First-principles data

According to r2SCAN meta-GGA, In2O3 (indium oxide) (Pnma) has an energy relative to the Ia-3 structure of 223.8 meV/atom.

At the DFT (PBEsol) level, hexagonal diamond Si shows an energy relative to the Ia-3 structure of -109.5 meV/atom.

At the DFT-LDA level, hexagonal Y2O3 (P-3m1) (remark: doubtful: it includes the strain energy of another functional's geometry) shows an energy relative to the Ia-3 structure of 36.35 meV/atom.

According to PBE+D3, La2O3 (lanthanum oxide) (P6/mmm) (remark: doubtful: it includes the strain energy of another functional's geometry) has an energy relative to the Ia-3 structure of 279.2 meV/atom.